Calculated properties

crystal	symmetry	case	functional	remark	result
monoclinic ZrO2	P21/c	Y on Zr's site next to a vacancy of O, charge -1, on the O site with 3 Zr at 2.05 to 2.16 Å, atom: O with 2 Zr at 2.00 to 2.11 Å and 1 Y at 2.16 Å, 2.2 Å from the defect	r2SCAN ΔSCF	such values missed their lab check	oxygen 1s core-electron binding energy minus its value at the same site in the defect-free lattice -0.37 eV; O 1s core-level shift with respect to the site-averaged pristine bulk value -0.60 eV; initial-state term of ΔEB(O 1s) (defective minus perfect crystal, same site) -0.41 eV; final-state contribution to the O 1s core-level shift relative to the same site in the perfect crystal 0.04 eV
bare β-Ga2O3 (010) surface	-	O atom (bonded to C, and to 2 Ga of the surface) of intact adsorbed acetic acid, θ = 0.73 nm⁻²	PBEsol ΔSCF on r2SCAN+rVV10 geometries	not checked against measurements; the surface is metastable, as it has a lower form; at best metastable, as a reacted form is lower; a bond of the surface opens	ΔBE(O 1s) vs. O bonded to C in AcOH(g) -0.86 eV
In-Ga-Zn oxide (amorphous, 5:1:3 metal atomic ratio)	-	O atom (neighbours Zn at 1.92 Å (which has 3 O), In at 2.08 Å (5 O), In at 2.15 Å (5 O), In at 2.57 Å (5 O); 2.55 Å from the defect) at an O vacancy holding one H (charge -1; as H on metal; the missing O was bonded to 4 In; nearest metals In at 1.7 Å, In at 1.8 Å, In at 2.2 Å, In at 2.4 Å and Zn at 3.2 Å)	LAK ΔSCF on r2SCAN geometries	not checked against measurements; a learned potential made the glass; it may ionize in a larger cell; metals trap two of the electrons, and in HSE06 such forms are almost never as stable as charge +1; without the cell's charged background, about 0.2 eV higher per unit of positive charge	O 1s core-level binding energy shift relative to the O average in the defect-free film -0.67 eV
amorphous indium zinc oxide with an atomic In:Zn ratio of 1:2	-	O atom (neighbours Zn at 1.92 Å (which has 4 O), Zn at 1.93 Å (4 O), In at 2.08 Å (6 O)), undefected host, quenched structure no. 4	r2SCAN ΔSCF	not checked against measurements; a learned potential made the glass	O 1s core-level binding energy shift relative to the O average in the defect-free film -0.44 eV
amorphous HfO2 on monolayer WSe2	-	O atom (bonded to 2 Hf at 1.96 to 2.00 Å with an angle of 107°; 3.9 Å from the defect's centre; 0.8 Å into the amorphous HfO2 from the interface) at a Se vacancy with added 2 H (charge 0; 2.0 Å into the monolayer WSe2 from the interface) in a stack	HSE06 ΔSCF on HSE06+D3(BJ) geometries	atoms' shifts narrowly missed their lab check; one small model of the interface	XPS binding-energy shift of O 1s from the same atom's defect-free value 0.13 eV
amorphous gallium zinc oxide with an atomic Ga:Zn ratio of 2:1	-	O atom (neighbours Ga at 1.81 Å (which has 4 O), Ga at 1.87 Å (4 O), Zn at 2.05 Å (5 O); 3.09 Å from the defect) at an O vacancy holding one H (charge +1; as H on metal; the missing O was bonded to 3 Ga; nearest metals Ga at 1.7 Å, Ga at 2.1 Å, Ga at 3.0 Å, Ga at 3.0 Å and Zn at 3.1 Å)	HSE06 ΔSCF on r2SCAN geometries	not checked against measurements; a learned potential made the glass; without the cell's charged background, about 0.2 eV higher per unit of positive charge	O 1s core-level binding energy shift relative to the O average in the defect-free film 0.77 eV
(110)Si/SiO2 structure	-	O atom (bonded to 2 Si at 1.61 to 1.65 Å with an angle of 152°; 3.4 Å from the defect's centre; 0.4 Å into the amorphous SiO2 from the interface) at interstitial O (charge 0; 0.7 Å into the Si from the interface) in a stack	r2SCAN ΔSCF on HSE06 geometries	atoms' shifts narrowly missed their lab check; one small model of the interface	ΔBE(O 1s) vs. the interior mean of defect-free amorphous SiO2 -0.92 eV
cubic Sc2O3	Ia-3	N on O's site next to Zr on Sc's site, charge 0, on the Sc site with 6 O at 2.08 to 2.16 Å, atom: O with 1 Zr at 2.09 Å and 3 Sc at 2.13 to 2.20 Å, 2.1 Å from the defect	r2SCAN ΔSCF	such values missed their lab check	O 1s core-level shift (CLS) referenced to the ideal bulk crystal 0.27 eV; initial-state component of the oxygen 1s XPS chemical shift, referenced to the defect-free host 0.26 eV; final-state relaxation contribution to the O 1s BE shift from the perfect-lattice value 0.01 eV
(001)Si/HfO2 structure	-	O atom (bonded to 1 P at 1.66 Å and 1 Si at 1.68 Å with an angle of 148°; bonded to the added P; at the interface) at a Si dangling bond (backed by two Si and one O) with P in place of the Si (charge 0; 0.4 Å into the Si from the interface) in a stack	PBEsol ΔSCF on HSE06 geometries	atoms' shifts narrowly missed their lab check; one small model of the interface	XPS binding-energy shift of O 1s from the same atom's defect-free value 0.13 eV; O 1s initial-state shift referenced to the same atom without the defect 0.35 eV; core-hole screening contribution to the O 1s shift with respect to the same atom in the absence of the defect -0.22 eV
monoclinic HfO2(001) between Ti3AlC(001) electrodes	-	O atom (bonded to 1 Al at 1.86 Å and 2 Hf at 2.03 to 2.08 Å; 3.1 Å from the defect's centre; 2.0 Å into the monoclinic HfO2(001) from the electrode's outer plane) at Si on Ti's site (in the electrode's outer plane) in a stack	LAK ΔSCF on r2SCAN geometries	atoms' shifts narrowly missed their lab check; one small model of the interface; atoms move off their sites; the stack's own moments are left out; the shift's zero is unsure by a few tenths of an eV	O 1s core-level shift relative to the mean binding energy 3 to 5.5 Å from the metal in defect-free monoclinic HfO2(001) -0.69 eV
amorphous HfO2 film on amorphous InGaZnO4	-	O atom (bonded to 1 O at 1.46 Å and 2 Hf at 2.25 to 2.29 Å; bonded to the added O; 1.9 Å into the amorphous HfO2 from the interface) at interstitial O (charge 0; 0.5 Å into the amorphous HfO2 from the interface) in a stack	r2SCAN ΔSCF on HSE06 geometries	atoms' shifts narrowly missed their lab check; one small model of the interface	XPS binding-energy shift of O 1s from the same atom's defect-free value 2.44 eV
amorphous indium zinc oxide with an atomic In:Zn ratio of 2:1	-	O atom (neighbours In at 2.00 Å (which has 4 O), In at 2.12 Å (6 O), In at 2.16 Å (6 O); 2.0 Å from the defect) at an O vacancy (charge +2; the missing O was bonded to 3 In and 1 Zn; nearest metals In at 2.0 Å, Zn at 2.4 Å, In at 2.5 Å, In at 2.6 Å and Zn at 3.2 Å)	r2SCAN ΔSCF	not checked against measurements; a learned potential made the glass; without the cell's charged background, about 0.2 eV higher per unit of positive charge	O 1s core-level binding energy shift relative to the O average in the defect-free film 0.23 eV
In-Ga-Zn oxide (amorphous, 1:1:4 metal atomic ratio)	-	O atom (of a hydroxyl; neighbours Zn at 2.01 Å (which has 4 O), Zn at 2.06 Å (3 O), Zn at 2.08 Å (5 O); H at 1.025 Å; 1.03 Å from the defect) at interstitial H (charge -1; as a hydroxyl; nearest metals Zn at 2.3 Å, Zn at 2.5 Å, Zn at 2.5 Å, Zn at 2.6 Å and Zn at 2.9 Å)	r2SCAN ΔSCF	a learned potential made the glass; metals trap two of the electrons, and in HSE06 such forms are almost never as stable as charge +1; includes a lasting rearrangement of the glass; without the cell's charged background, about 0.2 eV higher per unit of positive charge	O 1s core-level binding energy shift relative to the O average in the defect-free film 0.99 eV
SiO2/strained-Si0.5Ge0.5(001) (in-plane lattice constant of Si)	-	O atom (bonded to 2 Si at 1.63 to 1.65 Å with an angle of 132°; 3.3 Å from the defect's centre; 1.8 Å into the amorphous SiO2 from the interface) at an O vacancy (charge 0; 0.4 Å into the Si0.5Ge0.5 from the interface) in a stack	HSE06 ΔSCF	atoms' shifts narrowly missed their lab check; one small model of the interface; the alloy is an ordered stand-in	XPS binding-energy shift of O 1s from the same atom's defect-free value 0.04 eV
amorphous HfO2 on monolayer WS2	-	O atom (bonded to 3 Hf at 1.98 to 2.20 Å; 2.4 Å from the defect's centre; 2.6 Å into the amorphous HfO2 from the interface) at an O dangling bond (backed by three Hf) (charge -1; 1.6 Å into the amorphous HfO2 from the interface) in a stack	PBEsol ΔSCF on HSE06+D3(BJ) geometries	atoms' shifts narrowly missed their lab check; one small model of the interface	XPS binding-energy shift of O 1s from the same atom's defect-free value -0.17 eV; O 1s initial-state shift referenced to the same atom without the defect -0.20 eV; core-hole screening contribution to the O 1s shift with respect to the same atom in the absence of the defect 0.03 eV
(001) silicon with HfO2 over an interlayer of SiO2	-	O atom (bonded to 2 Si at 1.60 to 1.68 Å with an angle of 146°; 2.5 Å from the defect's centre; at the Si/SiO2 interface at the channel's upper face) at interstitial H (charge +1; 0.9 Å into the Si from the Si/SiO2 interface at the channel's upper face) in a stack	HSE06 ΔSCF	atoms' shifts narrowly missed their lab check; one small model of the interface	O 1s XPS chemical shift from the mean line inside the amorphous SiO2 on the top face of the channel in the defect-free stack -0.03 eV
(110)Ge/GeO2 structure	-	O atom (bonded to 2 Ge at 1.73 to 1.79 Å with an angle of 134°; 3.4 Å from the defect's centre; 0.6 Å into the amorphous GeO2 from the interface) at a Ge dangling bond (backed by three Ge) (charge -1; 0.5 Å into the Ge from the interface) in a stack	r2SCAN ΔSCF on HSE06 geometries	atoms' shifts narrowly missed their lab check; one small model of the interface	XPS binding-energy shift of O 1s from the same atom's defect-free value -0.41 eV
m-HfO2(010) between W(110) electrodes	-	O atom (bonded to 4 Hf at 2.15 to 2.74 Å; 2.0 Å from the defect's centre; 3.9 Å into the monoclinic HfO2(010) from the electrode's outer plane) at an O vacancy (4.4 Å into the monoclinic HfO2(010) from the electrode's outer plane) in a stack	r2SCAN ΔSCF	atoms' shifts narrowly missed their lab check; one small model of the interface; a lower structure may be missing; the shift's zero is unsure by a few tenths of an eV	O 1s core-level shift relative to the mean binding energy 3 to 5.5 Å from the metal in defect-free monoclinic HfO2(010) 0.42 eV
tetragonal TiSrO3	-	molybdenum substitutional on titanium, charge +2, atom: O with 1 Mo at 1.90 Å, 1 Ti at 2.08 Å and 4 Sr at 2.71 to 2.92 Å, 1.9 Å from the defect	r2SCAN ΔSCF	such values missed their lab check	oxygen 1s core-electron binding energy minus its value at the same site in the defect-free lattice 0.53 eV; O 1s core-level shift with respect to the site-averaged pristine bulk value 0.53 eV; initial-state term of ΔEB(O 1s) (defective minus perfect crystal, same site) 0.68 eV; final-state contribution to the O 1s core-level shift relative to the same site in the perfect crystal -0.15 eV
TaN(001)/a-HfO2/TaN(001) stack with 4.8 extra O atoms per nm²	-	added O atom (bonded to 4 Ta at 1.99 to 2.07 Å; 3.2 Å into the electrode from the electrode's outer plane) at interstitial O (3.2 Å into the electrode from the electrode's outer plane) in a stack	PBEsol ΔSCF on r2SCAN geometries	atoms' shifts narrowly missed their lab check; one small model of the interface; the stack has a lower, rebuilt form; includes a wider rearrangement of the stack; the shift's zero is unsure by a few tenths of an eV; includes this model's interface dipole	O 1s binding energy minus its average over sites 3 to 5.5 Å from the metal in amorphous HfO2 without the defect 0.59 eV; frozen-orbital (initial-state) contribution to the O 1s BE shift relative to the mean line of defect-free amorphous HfO2 at 3–5.5 Å from the metal 1.06 eV; final-state contribution to the O 1s core-level shift relative to the average line 3 to 5.5 Å from the metal in defect-free amorphous HfO2 -0.47 eV
amorphous In-Ga oxide (In:Ga = 1:5)	-	O atom (neighbours Ga at 1.84 Å (which has 4 O), In at 2.13 Å (5 O), In at 2.18 Å (6 O); 2.51 Å from the defect) at an O vacancy (charge 0; the missing O was bonded to 1 In and 2 Ga; nearest metals Ga at 1.5 Å, Ga at 1.7 Å, In at 2.2 Å, Ga at 3.5 Å and Ga at 3.6 Å)	LAK ΔSCF on r2SCAN geometries	not checked against measurements; a learned potential made the glass	O 1s core-level binding energy shift relative to the O average in the defect-free film -0.06 eV
amorphous Al2O3 film on amorphous InGaZnO4	-	O atom (bonded to 3 Al at 1.75 to 1.84 Å; 3.0 Å from the defect's centre; 2.8 Å into the amorphous Al2O3 from the interface) at an O vacancy with 2 N in place of 2 O beside it (charge +6; 0.1 Å into the amorphous Al2O3 from the interface) in a stack	r2SCAN ΔSCF on HSE06 geometries	atoms' shifts narrowly missed their lab check; one small model of the interface; includes a wider rearrangement of the stack; an unsure alignment; atoms move off their sites	ΔBE(O 1s) vs. the interior mean of defect-free amorphous Al2O3 2.80 eV
monoclinic HfO2(001) on amorphous SiO2	-	O atom (bonded to 3 Si at 1.73 to 1.89 Å; 5.3 Å from the defect's centre; 2.9 Å into the amorphous SiO2 from the interface) at an O vacancy (charge +2; 3.4 Å into the amorphous SiO2 from the interface) in a stack	r2SCAN ΔSCF on HSE06 geometries	atoms' shifts narrowly missed their lab check; one small model of the interface; atoms move off their sites	XPS binding-energy shift of O 1s from the same atom's defect-free value 2.89 eV
amorphous Al2O3 film on amorphous InGa3Zn2O8	-	O atom (bonded to 3 Al at 1.77 to 1.86 Å; 3.3 Å from the defect's centre; 2.4 Å into the amorphous Al2O3 from the interface) at an O vacancy with added 2 H (charge +2; 0.9 Å into the amorphous InGa3Zn2O8 from the interface) in a stack	r2SCAN ΔSCF on HSE06 geometries	atoms' shifts narrowly missed their lab check; one small model of the interface; includes a wider rearrangement of the stack	ΔBE(O 1s) vs. the interior mean of defect-free amorphous Al2O3 1.33 eV